Calculated properties

fcc Co, -1.5% uniaxial strain along [110]
functional: PW91
total magnetic moment per atom: 1.61 μB/atom
expt.: unstrained Co (fcc, Fm-3m): saturation moment per atom = 1.7 μB (approximate value)

tetragonal indium gold antimonide (InAuSb₂) [P4̄m2], on the lattice of InGaSb2
functional: PBE
bulk modulus B_0: 45 GPa

orthorhombic lithium zinc iron fluoride (Li₂ZnFeF₇) [Ima2]
functional: PBE+U
ΔH_f: -2.82 eV per atom

monoclinic GeSiN₂O [Cc]
functional: PBE
cell parameter a: 9.238 Å
b-axis length: 5.701 Å
c: 5.044 Å
density: 3.619 g cm⁻³
nearest-neighbor distance averaged over all atoms: 1.716 Å
conventional unit-cell parameter β: 90.75 deg

tetragonal lead zirconium titanium oxide (Pb₃ZrTi₂O₉) [P4mm]
functional: PBE
remark: doubtful: it includes the strain energy of another functional's geometry
ΔH_f: -2.42 eV per atom

tetragonal LuNi₂B₂Ge [I4/mmm]
functional: PBEsol
density: 8.512 g cm⁻³
nearest-neighbor distance averaged over all atoms: 2.140 Å
cell parameter a: 3.927 Å
c: 9.780 Å

trigonal gallium aluminum arsenide (GaAl₂As₃) [P3m1]
functional: PBEsol
lowest zone-centre optic mode frequency (negative when imaginary): 60.41 cm⁻¹

monoclinic Ni₂Cu₃ intermetallic [C2/m], +1.2% biaxial strain in the (001) plane
functional: PET-OMat-S (machine-learned potential)
elastic strain energy: 2.288 meV per atom
direction-averaged in-plane stress σ_ip (positive for tension): 2.639 GPa